DD-RSH-CAM run on monoclinic Ag2 F1 O3 P1 in C2/c, vacant F site (remark: further charges may be stable) finished: transition level above valence band (+1/-1) = 3.18 eV, transition level below conduction band (+1/-1) = 1.45 eV
r2SCAN meta-GGA run on hexagonal Al10 Mn3 in P63/mmc, neutral vacant Al site, Wyckoff position 6h (0.46, 0.91, 0.25), in the Al-rich limit (remark: ends as Mn on Al's site beside a vacancy of Mn) finished: unrelaxed formation energy = 1.71 eV, change of net moment = 0.9 μB
HSE06 hybrid DFT run on Ba3Sr4O7 in Immm, La on Sr's site, site 4i at 0 0 0.43 finished: transition level above valence band (+1/0) = 3.86 eV, transition level below conduction band (+1/0) = 0.00 eV
r2SCAN with HSE06 band edges run on monoclinic Al2 Ca4 O11 Si2 in C2, Al antisite on the Si site (remark: further charges may be stable) finished: transition level above valence band (0/-1) = 1.09 eV, transition level below conduction band (0/-1) = 5.48 eV